DFT results

Formula; Symmetry; System; Method; Remark; Equilibrium charge state q at the dislocation core for E_F = E_VBM + E_g/2 [e]; Thermodynamically stable defect charge state in bulk, midgap Fermi level [e]; Charge transition level ε(+1/0) in the bulk, relative to the VBM [eV]
Si; Fd-3m; interstitial chlorine atom at the Frank partial dislocation bounding an extrinsic stacking fault, Burgers vector 1/3⟨111⟩, line along ⟨110⟩, fault plane (111), core structure: 5/7 ring, with every atom fourfold, one defect per 15.4 Å of line; HSE06 on r²SCAN geometries; not checked against measurements; 1; 1; 1.10